With RPBE ΔSCF on r²SCAN+rVV10 geometries, we obtain for a surface Rh atom (bonded to 9 Rh, and to O of the adsorbate; 0.1 Å above the adsorbate-free surface's top heavy atom) beside intact adsorbed SiMe3(OH) on pristine Rh(111) (coverage 1.01 per nm²) (remark: its lab check passed, but had no case like this) a Rh 3d5/2 binding energy (referenced to the Fermi level, calibrated to one measured line) of 306.98 eV and a Rh 3d5/2 BE shift from the substrate signal of -0.24 eV.